First-principles data

Compound  System  Functional  Remark  Peak force opposing CuO ejection [eV/Å]  Increase in CuO height at maximum force F$_{max}$ [Å]  CuO exit angle relative to the normal as it clears the surface [deg]  Lateral center-of-mass kinetic energy of CuO upon detachment from the surface [eV]  Rovibrational kinetic energy of CuO as it clears the surface [eV]  E$_{kin}$ of the slab at the instant the ejected CuO clears the surface [eV]
initially bare Cu(111), then modified (added O: 9.1 per nm²)  recoil ejection of CuO from the surface, kick along the outward normal to the group CuO as a whole with ligands that it shared with its neighbours, which has 6 Cu-Cu, 1 Cu-O and 2 O-Cu bonds to the surface and whose Cu lies 0.75 Å below the highest atom, 0.66 nm² cell at 0 K, one trajectory after a recoil of 11.09 eV  r2SCAN molecular dynamics  may be off, as the trajectory didn't conserve energy well  3.83  0.770  19  0.19  0.29  1.20